We ran r²SCAN+rVV10 on the etch step (*Ge)(*GeH)2Ge• + BCl3(g) → (*Ge)(*GeH)2GeCl + BCl2(g) (the dangling bond taking Cl from BCl3) on Ge(110), with one H on each top Ge atom (1.36 nm² cell) and found that its difference in outward supercell dipole between the transition state and the starting surface (TS minus surface) is -0.36 e Å, its TS Hirshfeld charge (reacting Ge atom) is 0.10 e, its TS Hirshfeld charge (reacting B atom) is 0.06 e, its TS Hirshfeld charge (reacting Cl atom) is -0.08 e and its change in supercell dipole along the outward surface normal, from the pre-reaction surface to the post-reaction surface free of gaseous products is -0.15 e Å.
When the reaction O-H* + Si2Cl6 → O-Si(SiCl3)Cl2* + HCl (first ligand exchange; SiCl3 = trichlorosilyl) on amorphous HfO$_2$ surface with 6.7 OH groups per square nanometer (1.19 nm² supercell) is calculated with r²SCAN+rVV10 (remark: one patch of a glass that a learned potential made; other bonds change too; the saddle covers only part of the step), the transition-state shift in the cell's outward dipole with respect to the surface before the reaction step is -0.64 e Å, the net Hirshfeld charge on the reacting O centre at the saddle point is -0.26 e, the net Hirshfeld charge on the reacting H centre at the saddle point is 0.13 e, the net Hirshfeld charge on the reacting Si centre at the saddle point is 0.32 e and the net Hirshfeld charge on the reacting Cl centre at the saddle point is -0.25 e.
We ran r²SCAN+rVV10 on the etch step (*Si)Ge(OH)3 + H2O(g) + H2O(g) → *SiH + Ge(OH)4(g) + H2O(g) (H2O breaking the last Ge-Si back bond, with a second H2O as the proton's relay; once the site has reacted with 2 H2O) on (100) surface of Si$_{0.5}$Ge$_{0.5}$ in the 2×1 reconstruction with one H at each end of every dimer (four-coordinate Ge site, Ge-O = 1.78/1.79/1.80 Å and Ge-Si = 2.39 Å in the initial state, 2.39 Å bond dissociates, 1.22 nm² periodic cell) (remark: may include the relief of strain in an etched pit; one random arrangement of the alloy) and found that its change in supercell dipole along the outward surface normal, from the pre-reaction surface to the post-reaction surface free of gaseous products is -0.04 e Å.
We ran r²SCAN+rVV10 on the etch step (*O)3SiF + H2O(g) → (*O)2SiF(OH) + *OH (H2O breaking the Si-O back bond) on α-cristobalite SiO$_2$(101) surface with 4.9 NH$_2$ groups per nm² (1.63 nm² surface cell) (remark: the surface is metastable, as it has a lower form) and found that its change in outward dipole moment per cell from the initial surface to the adsorbed products is 0.05 e Å.